Within DFT (r2SCAN), orthorhombic perovskite cadmium hafnate (metal: Li, role: cathode) is found to have a mean discharge potential against lithium with a lower cut-off of 1.5 V of 2.07 V, a gravimetric Li capacity (1.5 V lower cut-off) of 158 mAh/g and a volume change on Li uptake down to 1.5 V of 31 %.
CaCu₂O₄ (I4₁/a, tetragonal) (metal: Li, role: cathode) was studied in DFT (r2SCAN), where its mean discharge potential against lithium with a lower cut-off of 1.5 V equals 2.29 V, its gravimetric Li capacity (1.5 V lower cut-off) equals 696 mAh/g and its volume change on Li uptake down to 1.5 V equals 60 %.